DFT results

r²SCAN run on a-HfO2 with a CdMo overlayer (remark: a learned potential made the glass) finished: work function Φ of the detached electrode = 3.891 eV, W_sep (unrelaxed) = 0.870 J/m2
r²SCAN run on a-ZrO2 with a Ru3Co overlayer (remark: a learned potential made the glass) finished: work function Φ of the detached electrode = 4.557 eV, W_sep (unrelaxed) = 2.131 J/m2
r²SCAN run on a-HfO2 with a largely disordered AgCr overlayer (remark: a learned potential made the glass) finished: work function Φ of the detached electrode = 3.945 eV, W_sep (unrelaxed) = 1.325 J/m2
r²SCAN run on Zn3Ni on amorphous Al2O3 (remark: a learned potential made the glass) finished: work function Φ of the detached electrode = 4.108 eV, W_sep (unrelaxed) = 0.796 J/m2
r²SCAN run on a-ZrO2 with a crystalline Hf3Al overlayer, interfacial oxygen 7 nm⁻² (remark: a learned potential made the glass) finished: work function Φ of the detached electrode = 3.915 eV, W_sep (unrelaxed) = 3.570 J/m2
r²SCAN run on a-HfO2 with a crystalline Ti3W overlayer, interfacial oxygen 4.5 nm⁻² (remark: a learned potential made the glass) finished: work function Φ of the detached electrode = 4.216 eV, W_sep (unrelaxed) = 3.224 J/m2
r²SCAN run on a-ZrO2 with a crystalline Nb3ZrN4 overlayer, interfacial oxygen 4.5 nm⁻² (remark: a learned potential made the glass) finished: work function Φ of the detached electrode = 5.845 eV
r²SCAN run on a-HfO2 with an Y3Cr overlayer (remark: a learned potential made the glass) finished: work function Φ of the detached electrode = 3.041 eV
r²SCAN run on crystalline HfYC2 on amorphous Al2O3 (remark: a learned potential made the glass) finished: work function Φ of the detached electrode = 4.193 eV, W_sep (unrelaxed) = 3.816 J/m2
r²SCAN run on a-ZrO2 with a crystalline V3AlC4 overlayer, interfacial oxygen 4.5 nm⁻² (remark: a learned potential made the glass) finished: work function Φ of the detached electrode = 5.475 eV
r²SCAN run on a-ZrO2 with a crystalline IrRu overlayer (remark: a learned potential made the glass) finished: work function Φ of the detached electrode = 5.312 eV, W_sep (unrelaxed) = 1.420 J/m2
r²SCAN run on a-Al2O3 with a Mn3Pt overlayer (remark: a learned potential made the glass) finished: work function Φ of the detached electrode = 4.525 eV, W_sep (unrelaxed) = 1.778 J/m2
r²SCAN run on largely disordered Ba3Ru on amorphous ZrO2 with 7 O/nm² between them (remark: a learned potential made the glass) finished: work function Φ of the detached electrode = 2.587 eV
r²SCAN run on a-Al2O3 with a crystalline Mo3VN4 overlayer (remark: a learned potential made the glass) finished: work function Φ of the detached electrode = 3.562 eV, W_sep (unrelaxed) = 1.597 J/m2
r²SCAN run on largely disordered Zr3Ru on amorphous HfO2 with 7 O/nm² between them (remark: a learned potential made the glass) finished: work function Φ of the detached electrode = 3.731 eV
r²SCAN run on a-Al2O3 with an AlTa overlayer (remark: a learned potential made the glass) finished: work function Φ of the detached electrode = 4.236 eV, W_sep (unrelaxed) = 1.752 J/m2